Simulation summary

HSE gives Al<sub>3</sub>Ga<sub>3</sub>S<sub>6</sub>TeSe<sub>2</sub> (space group Cm) a mixing energy relative to AlGaS<sub>2</sub>Se and AlGaS<sub>2</sub>Te in the Cm structure of 0.992 meV/atom.